Computed values

When HfZr2VN4 (Pmm2, no. 25) (ε_[010] = +2.4%, uniaxial) is calculated with PET-OMat-S (machine-learned potential), the volume is 11.5 Å³ per atom.
We ran HSE06@PBE on Pb2SbNbO6 (Amm2, no. 38) and found that its calculated smallest direct gap is 2.337 eV.
When BiSb3SeTe5 (Imm2) is calculated with PET-OMAD-S (machine-learned potential), the lowest optical phonon at the zone centre (negative if imaginary) is 14.31 cm⁻¹.
We ran HSE06@PBE on Cd2MgS3 (P3m1, no. 156) and found that its calculated smallest direct gap is 2.539 eV.
We ran SevenNet-l3i5 (machine-learned potential) on Lu2TaPO8 (Cm, no. 8) (remark: without LO-TO splitting) and found that its highest zone-center phonon is 931 cm⁻¹.
When NbSi2 (niobium disilicide) (Fm-3m, no. 225) is calculated with PBEsol (remark: doubtful), the density of states within about 0.2 eV of the Fermi level is 0.862 states/eV per atom.
When Ta2Be (I4/mcm, no. 140) is calculated with PBEsol, the resistivity times mean free path, ρλ (along c) is 7.029 10⁻¹⁶ Ω m².
When GaAl2AsSb2 (Imm2, no. 44) is calculated with LDA, the lowest optical phonon at the zone centre (negative if imaginary) is 65.38 cm⁻¹.